Formula; Theory; Remark; Thermochemical threshold energy at 0 K [eV]
electron-attachment-induced fragmentation of gaseous Ga(NCO) into NCO⁻ and a neutral gallium atom; r2SCAN-D4//ωB97X-D3(BJ); not checked against measurements; 1.22
the gas-phase dissociative ionization e⁻ + BCl2(NEt2) → BCl(NEt2)⁺ + Cl + 2 e⁻; B2GP-PLYP-D3(BJ)//ωB97X-D3(BJ); not checked against measurements; 11.18